Simulation summary

1. gaseous Hf(NMe2)(OH), name: (dimethylamido)(hydroxo)hafnium: ωB97M-V without VV10//ωB97X-D3(BJ) (remark: not checked against measurements) static isotropic electronic polarizability α_iso 17.0 Å3
2. gaseous Ru(EtCp)Et(CO)2, name: dicarbonyl(ethyl)(ethylcyclopentadienyl)ruthenium: ωB97M-V without VV10//ωB97X-D3(BJ) (remark: not checked against measurements) static isotropic electronic polarizability α_iso 24.3 Å3
3. gaseous SiH3(NMe2), name: (dimethylamino)silane: ωB97M-V without VV10//ωB97X-D3(BJ) (remark: not checked against measurements) static isotropic electronic polarizability α_iso 9.46 Å3
4. gaseous Rh(MeCp)(C2H4), name: (ethylene)(methylcyclopentadienyl)rhodium: ωB97M-V without VV10//ωB97X-D3(BJ) (remark: not checked against measurements) static isotropic electronic polarizability α_iso 18.6 Å3
5. gaseous SMe, name: methanethiyl radical: ωB97M-V without VV10//ωB97X-D3(BJ) (remark: not checked against measurements) static isotropic electronic polarizability α_iso 5.27 Å3
6. gaseous PbCl, name: lead monochloride: ωB97M-V without VV10//ωB97X-D3(BJ) (remark: not checked against measurements) static isotropic electronic polarizability α_iso 9.56 Å3
7. gaseous NH, name: imidogen: ωB97M-V without VV10//ωB97X-D3(BJ) (remark: not checked against measurements) static isotropic electronic polarizability α_iso 1.48 Å3
8. gaseous GaH, name: gallium monohydride: ωB97M-V without VV10//ωB97X-D3(BJ) (remark: not checked against measurements) static isotropic electronic polarizability α_iso 6.00 Å3
9. gaseous CH2FCF2, name: 1,1,2-trifluoroethyl radical: ωB97M-V without VV10//ωB97X-D3(BJ) (remark: not checked against measurements) static isotropic electronic polarizability α_iso 4.43 Å3
10. gaseous HfMe3, name: trimethylhafnium: ωB97M-V without VV10//ωB97X-D3(BJ) (remark: not checked against measurements) static isotropic electronic polarizability α_iso 14.5 Å3
11. gaseous WH2Cl2, name: dichlorodihydridotungsten: ωB97M-V without VV10//ωB97X-D3(BJ) (remark: not checked against measurements) static isotropic electronic polarizability α_iso 10.9 Å3
12. gaseous Hf(CF3)Cl3, name: trichloro(trifluoromethyl)hafnium: ωB97M-V without VV10//ωB97X-D3(BJ) (remark: not checked against measurements) static isotropic electronic polarizability α_iso 14.2 Å3
13. gaseous Te(NMe2), name: (dimethylamido)tellurium: ωB97M-V without VV10//ωB97X-D3(BJ) (remark: not checked against measurements) static isotropic electronic polarizability α_iso 12.3 Å3
14. gaseous Ru(CO)4(PF3), name: tetracarbonyl(trifluorophosphine)ruthenium: ωB97M-V without VV10//ωB97X-D3(BJ) (remark: not checked against measurements) static isotropic electronic polarizability α_iso 17.8 Å3
15. gaseous AlMe2(dmp), name: (3-dimethylaminopropyl)dimethylaluminium: ωB97M-V without VV10//ωB97X-D3(BJ) (remark: not checked against measurements) static isotropic electronic polarizability α_iso 17.8 Å3
16. gaseous IrO2(OH)2, name: dihydroxodioxoiridium: ωB97M-V without VV10//ωB97X-D3(BJ) (remark: not checked against measurements) static isotropic electronic polarizability α_iso 8.22 Å3
17. gaseous Ru(C2H4), name: (ethylene)ruthenium: ωB97M-V without VV10//ωB97X-D3(BJ) (remark: not checked against measurements) static isotropic electronic polarizability α_iso 9.86 Å3
18. gaseous MoCp(OH)2, name: (cyclopentadienyl)dihydroxomolybdenum: ωB97M-V without VV10//ωB97X-D3(BJ) (remark: not checked against measurements; a ground state's spin is unsure) static isotropic electronic polarizability α_iso 14.8 Å3
19. gaseous Fe(chd)(CO)2, name: dicarbonyl(1,3-cyclohexadiene)iron: ωB97M-V without VV10//ωB97X-D3(BJ) (remark: not checked against measurements; a ground state's spin is unsure) static isotropic electronic polarizability α_iso 18.3 Å3
20. gaseous Al(iBu)Cl2, name: dichloro(isobutyl)aluminium: ωB97M-V without VV10//ωB97X-D3(BJ) (remark: not checked against measurements) static isotropic electronic polarizability α_iso 15.1 Å3
21. gaseous GeCl2(OMe2), name: dichloro(dimethyl ether)germanium: ωB97M-V without VV10//ωB97X-D3(BJ) (remark: not checked against measurements) static isotropic electronic polarizability α_iso 13.9 Å3
22. gaseous Si(NMe2)2(OEt), name: bis(dimethylamido)(ethoxo)silicon: ωB97M-V without VV10//ωB97X-D3(BJ) (remark: not checked against measurements) static isotropic electronic polarizability α_iso 19.3 Å3
23. gaseous GeF2Br2, name: dibromodifluorogermane: ωB97M-V without VV10//ωB97X-D3(BJ) (remark: not checked against measurements) static isotropic electronic polarizability α_iso 10.5 Å3
24. gaseous Ni(CO)2(NCMe), name: (acetonitrile)dicarbonylnickel: ωB97M-V without VV10//ωB97X-D3(BJ) (remark: not checked against measurements) static isotropic electronic polarizability α_iso 14.2 Å3